DFT results

At the DD-PBE0 on HSE06 geometries level, W on Hf's site next to Zr on Hf's site in monoclinic HfO2 in P21/c (charge 0, spin 1, about C1 symmetry) shows a total spin population on the Hf atoms of 0.05 electrons, a total spin population on the O atoms of 0.43 electrons, a total spin population on the W atoms of 1.50 electrons and a total spin population on the Zr atoms of 0.01 electrons.

According to DD-PBE0 on HSE06 geometries, the nitrogen-silicon pair (N_O–Si_Hf) in ordered Hf0.5Zr0.5O2 in Pc, #7 (ferroelectric orthorhombic phase with alternating (001) planes of Hf and Zr, q = +2, S = 1/2, at the O site neighboring 2 Hf and 2 Zr at 2.19 Å on average, near-C1 symmetry) has a total spin population on the Hf atoms of 0.00 electrons, a total spin population on the N atoms of 0.68 electrons, a total spin population on the O atoms of 0.32 electrons, a total spin population on the Si atoms of 0.00 electrons and a total spin population on the Zr atoms of 0.00 electrons.

According to r2SCAN on HSE06 geometries, Si on Hf's site next to a vacancy of Hf in HfSiO4 in I41/amd (charge 0, spin 1, about C1 symmetry) has a total spin population on the Hf atoms of -0.02 electrons, a total spin population on the O atoms of 2.04 electrons and a total spin population on the Si atoms of -0.02 electrons.